Calculated properties

With PBE, we obtain for tungstia (Cmcm) (ε_[001] = +3.6%, uniaxial) (remark: doubtful) a harmonic average of the effective mass of holes over crystal directions of 1.757 m0.
Calculations on KO4I (I41/a) with PW91 (remark: doubtful) yield a harmonic average of the effective mass of holes over crystal directions of 8.059 m0.
With r2SCAN, we obtain for SnWO5 (I4mm) (remark: doubtful) a harmonic average of the effective mass of holes over crystal directions of 1.535 m0.
Calculations on HgZn2S3 (P3m1) (+1% biaxial strain in the (0001) plane, other dimensions held) with r2SCAN yield a harmonic average of the effective mass of holes over crystal directions of 0.439 m0, a strain energy of 1.869 meV per atom and a direction-averaged in-plane stress σ_ip (positive for tension) of 1.465 GPa.
Calculations on LuScSi₂O₇ (C2) with r2SCAN yield a harmonic average of the effective mass of holes over crystal directions of 3.140 m0.
With r2SCAN, we obtain for ordered Ga₀.₅Al₀.₅P₀.₅Sb₀.₅ (I4̄m2) a harmonic average of the effective mass of holes over crystal directions of 0.184 m0 and an energy difference ΔE with respect to the Pmm2 ordered configuration of -0.256 meV per atom.
With r2SCAN, we obtain for RbPbI₂Br (Pmmm) (at a pressure of 3 GPa) a harmonic average of the effective mass of holes over crystal directions of 0.320 m0.
Calculations on KBiSn2O6 (Amm2) (-1% uniaxial strain along [010]) with PBE yield a harmonic average of the effective mass of holes over crystal directions of 1.633 m0, a strain energy of 0.873 meV per atom and a uniaxial stress (+ tensile, − compressive) of -1.766 GPa.
With PBE, we obtain for ordered Sc₀.₇₅In₀.₂₅N (Pm3̄m) ((001) biaxial strain, ε = -1.6%) a harmonic average of the effective mass of holes over crystal directions of 0.537 m0, a strain energy of 7.798 meV per atom and a direction-averaged in-plane stress σ_ip (positive for tension) of -6.612 GPa.
Calculations on LuYSc₂O₆ (P4/mmm) (with the lattice vectors of LuYAl₂O₆) with PBE yield a harmonic average of the effective mass of holes over crystal directions of 0.630 m0.
Calculations on ordered Cd₀.₂₅Zn₀.₇₅O (P4̄3m) with PBEsol (remark: doubtful: the gap is so narrow that the bands may be inverted) yield a harmonic average of the effective mass of holes over crystal directions of 0.176 m0.
Calculations on In₂AlP₂As (P3m1) with PBE yield a harmonic average of the effective mass of holes over crystal directions of 0.128 m0, a VRH shear modulus G of 33.24 GPa, a Hill Young's modulus E_H of 84.53 GPa, an elastic constant C11 of 111.1 GPa and an elastic constant C12 of 38.99 GPa.
Calculations on scandium orthoaluminate (R32) (at a pressure of 8 GPa) with PBEsol (remark: doubtful) yield a harmonic average of the effective mass of holes over crystal directions of 1.691 m0.
Calculations on VNbO₅ (Pm) ((001) biaxial strain, ε = -0.8%) with PBE yield a harmonic average of the effective mass of holes over crystal directions of 2.087 m0.
With LDA, we obtain for potassium hexabromoselenate(IV) (Fm3̄m) (at a pressure of 2 GPa) (remark: doubtful) a harmonic average of the effective mass of holes over crystal directions of 0.749 m0.
With WC, we obtain for ordered Ga₀.₆Al₀.₄P (I4̄m2) (with the lattice vectors of Ga₃Al₂As₅) a harmonic average of the effective mass of holes over crystal directions of 0.182 m0.
With LDA, we obtain for MgPbSe₂ (R3m) a harmonic average of the effective mass of holes over crystal directions of 0.593 m0.
With PBEsol, we obtain for PbSiC₂ (P3m1) a harmonic average of the effective mass of holes over crystal directions of 0.318 m0.
Calculations on ZrSnO4 (C2) (+1.5% biaxial strain in the (001) plane) with LAK (remark: doubtful) yield a harmonic average of the effective mass of holes over crystal directions of 3.432 m0.
With PBE, we obtain for LaSO (Cmce) (ε_[100] = -0.75%, uniaxial) (remark: doubtful) a harmonic average of the effective mass of holes over crystal directions of 0.935 m0.
With LDA, we obtain for ScCu2AlO4 (P-3m1) (remark: doubtful) a harmonic average of the effective mass of holes over crystal directions of 1.284 m0.
With PBEsol, we obtain for YLaSiGeO7 (P1) (remark: doubtful) a harmonic average of the effective mass of holes over crystal directions of 2.195 m0.
With optB88-vdW, we obtain for ordered In₀.₅Al₀.₅P₀.₂₅As₀.₇₅ (Pm) a harmonic average of the effective mass of holes over crystal directions of 0.388 m0.
With PBE, we obtain for ordered In₀.₅GaAl₀.₅O₃ (Cm) a harmonic average of the effective mass of holes over crystal directions of 3.222 m0.
Calculations on Ga2Al4As3Sb3 (Cm) (-0.75% biaxial strain in the (100) plane) with PBEsol (remark: doubtful) yield a harmonic average of the effective mass of holes over crystal directions of 0.135 m0.
Calculations on quartz (silicon(IV) oxide) (P3₂21) (ε_[112̄0] = +1%, uniaxial) with PBEsol (remark: doubtful) yield a harmonic average of the effective mass of holes over crystal directions of 3.362 m0.
Calculations on 8H-zinc monosulfide with PBE yield a harmonic average of the effective mass of holes over crystal directions of 0.396 m0. Measurements on ZnS (phase not stated) find a hole mass of 0.58 m_e.
With GFN1-xTB (tight binding), we obtain for ordered Sn₀.₂Si₀.₈C (R3m) (biaxially strained by +2% in the (101̄0) plane, cell otherwise fixed) a harmonic average of the effective mass of holes over crystal directions of 0.995 m0, a strain energy of 13.66 meV per atom and a direction-averaged in-plane stress σ_ip (positive for tension) of 8.988 GPa.
Calculations on TaNbP2O10 (Pm) with r2SCAN yield a harmonic average of the effective mass of holes over crystal directions of 2.697 m0.
With PBE+U, we obtain for ordered Sr₀.₅Ca₀.₅TiO₃ (P4/mmm) (remark: doubtful) a harmonic average of the effective mass of holes over crystal directions of 1.121 m0.
Calculations on ordered WS₀.₇₅SeTe₀.₂₅ (Cm) (ε_[010] = -1.6%, uniaxial) with r2SCAN+D3(BJ) yield a harmonic average of the effective mass of holes over crystal directions of 0.889 m0, a strain energy of 3.483 meV per atom and a uniaxial stress (+ tensile, − compressive) of -3.445 GPa.
With PBEsol, we obtain for BaPbZr₂O₆ (I4̄2m) a harmonic average of the effective mass of holes over crystal directions of 1.153 m0.